Simulation summary

Within PBE+U, KCoNb$_{2}$O$_{7}$ [No. 26] is found to have a net spin moment of 0.0 μ_B/atom. Rb$_{4}$Cr$_{5}$O$_{12}$ [No. 1] was studied in PBE+U, where its net spin moment equals 0.5 μ_B/atom. FeCoB$_{2}$ [No. 26] (uniaxial [001] strain of +0.8%) was studied in GGA-PBE, where its net spin moment equals 0.3 μ_B/atom. ZnMn2O4 [Imma] was studied in MS2, where its net spin moment equals 0.3 μ_B/atom. Within GGA-PBEsol, MgCo$_{2}$O$_{3}$ [No. 36] is found to have a net spin moment of 1.0 μ_B/atom. Mn6Ni16As7 [Fm-3m] was studied in GGA-PBE, where its net spin moment equals 0.9 μ_B/atom. Within SCAN, VO$_{2}$ [No. 136] (with the lattice vectors of NbO$_{2}$) is found to have a net spin moment of 0.3 μ_B/atom. Within DFT-LDA, CoCu [No. 65] (at p = 20 GPa) is found to have a net spin moment of 0.8 μ_B/atom. FePt$_{2}$ [No. 139] (with the lattice vectors of FeNi$_{2}$) was studied in GGA-PBEsol, where its net spin moment equals 0.6 μ_B/atom. Within HSE, FeSe [Fm-3m] (remark: not the ground state) is found to have a net spin moment of 2.0 μ_B/atom. Within GGA-PBEsol, FeCo$_{2}$Ni$_{3}$ [No. 12] is found to have a net spin moment of 1.3 μ_B/atom. Within GGA-PBE, Y3NiAlS7 [P63] (remark: not the ground state; doubtful) is found to have a net spin moment of 0.0 μ_B/atom.